Task: estimate the the study of adsorption in HSE06+D4 (starting from r²SCAN+rVV10's structures) result for the (01-12) AuGeAsTe surface (space group R3m) (remark: on one of two sides that nearly tie).
Answer: HSE06-D4 adsorption energy of COOH -1.28 eV

Task: estimate the the study of adsorption in HSE06+D4 (starting from r²SCAN's structures) result for the (101) nickel diphosphide surface (space group Pnnm) (slab: large).
Answer: HSE06-D4 adsorption energy of COOH -0.72 eV, HSE06-D4 adsorption energy of HCOO -0.89 eV and E_ads(COOH) − E_ads(HCOO) (HSE06+D4) 0.17 eV

Q: What does the study of adsorption in HSE06+D4 (starting from r²SCAN's structures) give for the (001) CuBiS surface (space group P1) (remark: on one of two sides that nearly tie)?
A: The HSE06-D4 adsorption energy of COOH is 0.21 eV and the E_ads(COOH) − E_ads(HCOO) (HSE06+D4) is 1.08 eV.

Task: estimate the the study of adsorption in HSE06+D4 (starting from r²SCAN's structures) result for the (0001) SnNi2Te2 surface (space group P6_3/mmc).
Answer: HSE06-D4 adsorption energy of COOH -0.13 eV, HSE06-D4 adsorption energy of HCOO -0.06 eV and E_ads(COOH) − E_ads(HCOO) (HSE06+D4) -0.07 eV

Q: What does the study of adsorption in HSE06+D4 (starting from r²SCAN's structures) give for the (01-12) Bi4Au7CoSb12 surface (space group R-3)?
A: The HSE06-D4 adsorption energy of COOH is -0.84 eV, the HSE06-D4 adsorption energy of HCOO is -1.11 eV and the E_ads(COOH) − E_ads(HCOO) (HSE06+D4) is 0.27 eV.